We ran r2SCAN on an O atom (bonded to 2 In, 1 Ga and 1 Zn; 3.48 Å from the defect) at an O vacancy (charge 0; the missing O was bonded to 2 Ga and 1 Zn; nearest metals Zn at 1.6 Å, Ga at 1.8 Å, Ga at 1.8 Å, Zn at 3.2 Å and In at 3.4 Å) in amorphous InGaZnO4 (cooled at 270 K/ps) (remark: not checked against measurements; a learned potential made the glass; with the core hole its sign may differ) and found that its O 1s binding energy shift in the initial-state approximation, relative to the O mean in the pristine film is -0.06 eV and its initial-state contribution to the O 1s binding energy shift, referenced to the same atom with no defect present is 0.13 eV.